Calculated properties

[HSE06 hybrid DFT] hexagonal Ba(ClO4)2·3H2O (P6_3/m, No. 176), (0001) face, top layer O, then 3 O, from the bulk band edges: electron affinity = 1.37 eV
[HSE06 hybrid DFT] cubic BAs (F-43m), As on B's site next to C on As's site (remark: As_B–C_As can rearrange into a lower defect): pair binding energy (EF at the CBM, positive if bound) = 1.27 eV
[r2SCAN meta-GGA] orthorhombic Y2Co2Cu (Immm, No. 71), (011) face, top layer Cu, then Co and, on the other side, top layer Co, then Y: avg. surface energy γs = 1.42 J/m2, mean surface stress (fxx + fyy)/2 (tension positive) = 1.2 N/m
[r2SCAN with HSE06 band edges] tetragonal ThOSe (thorium oxyselenide) (P4/nmm, No. 129), interstitial hydrogen atom, at the chemical potential limit most favorable to the defect: formation energy at the VBM for charge state +1 = 1.08 eV, formation energy at the VBM for charge state 0 = 2.57 eV, formation energy at the VBM for charge state -1 = 3.52 eV
[r2SCAN meta-GGA] orthorhombic RuIr3O8 (Immm, No. 71), neutral missing iridium atom, Ir-rich growth, Wyckoff site 2b at x = 0, y = 0.5, z = 0.5: E_f (unrelaxed) = 5.20 eV, net moment change = 0.5 μ_B
[r2SCAN meta-GGA] tetragonal SrHfO3 (I4/mcm), Hf and Sr on each other's sites, charge: 0: formation energy of a close antisite pair = 4.30 eV
[r2SCAN+rVV10] rhombohedral CrSiTe3 (chromium silicon telluride) (R-3, No. 148): formation enthalpy = -0.33 eV/atom
[HSE06 hybrid DFT] α-dicalcium silicate hydrate (Ca2SiO3(OH)2), (010) face, top layer CaO2, then CaO, from the bulk band edges: electron affinity = 0.48 eV
[r2SCAN meta-GGA] triclinic Ag2Cu(NO3)4 (P-1, No. 2), (011) face, top layer 2 O, then O: m_loc of the uppermost Cu sites = 0.65 μ_B
[r2SCAN+U] CoAs2O6 (P-31m), neutral O vacancy, O-rich: net moment change = 0.0 μ_B
[HSE06 hybrid DFT] Sr3Sn2O7 (I4/mmm), (110) surface, ending in half a plane of O over Sr3Sn2O3, from the bulk band edges: E_vac − E_VBM = 7.11 eV
[DD-RSH-CAM] triclinic NaPO3 (sodium metaphosphate) (P-1, No. 2), interstitial lithium atom (remark: further charges may be stable): (0/+1) charge transition level above the VBM = 8.70 eV, (0/+1) charge transition level below the CBM = 1.73 eV
[r2SCAN+rVV10] monoclinic Ag2ThI8 (C2/m, No. 12): first-neighbor distance r(I–I) = 2.73 Å, minimum Ag–I interatomic distance = 2.76 Å, minimum Th–I interatomic distance = 3.07 Å
[r2SCAN with HSE06 band edges] trirutile-type lithium hexafluorogermanate (remark: only lower bounds): p-type Fermi-level pinning energy relative to the valence band maximum = 0.45 eV
[r2SCAN+rVV10 with HSE06 band edges] chalcopyrite cadmium germanium arsenide, missing arsenic atom, at the chemical potential limit most favorable to the defect (remark: further charges may be stable): formation energy at the VBM for charge state +1 = 1.96 eV, formation energy at the VBM for charge state 0 = 1.86 eV, formation energy at the VBM for charge state -1 = 1.91 eV, formation energy at the VBM for charge state -2 = 3.02 eV
[r2SCAN meta-GGA] 6H-ZnS (P63mc), (10-10) surface, ending in ZnS over ZnS: occupied surface-state level above the bulk VBM = 2.24 eV, unoccupied surface-state depth (Ec − Ess) = 0.10 eV, directionally averaged tensile surface stress = -0.1 N/m